Simulation summary

r²SCAN gives double perovskite Ba2ScTaO6(211) surface (Fm-3m) a surface energy γ of 1.5 J m-2.
PBEsol gives the (210) surface of AgIn3 (Pm-3m) a surface energy γ of 0.5 J m-2.
r²SCAN gives the (10-12) surface of Zr3TiN4 (P-3m1) a surface energy γ of 2.0 J m-2.
r²SCAN predicts that Be2Mn2Al3Ir5Se16(110) surface (P2/m) (remark: may be polar) has a surface energy γ of 0.7 J m-2.